Computed values

ScInN2 (Pmmn) | r2SCAN | calculated largest energy gap near the Fermi level 2.247 eV | calculated energy gap between occupied and unoccupied states 2.247 eV
HfZrTi2O8 (C222) | HSE06 | calculated largest energy gap near the Fermi level 3.779 eV | calculated energy gap between occupied and unoccupied states 3.779 eV
HfSnO4 (P-421m) | PBE | calculated largest energy gap near the Fermi level 2.500 eV | calculated energy gap between occupied and unoccupied states 2.500 eV
Cu6Hg3As4S12 (R3) | r2SCAN | calculated largest energy gap near the Fermi level 0.467 eV | calculated energy gap between occupied and unoccupied states 0.467 eV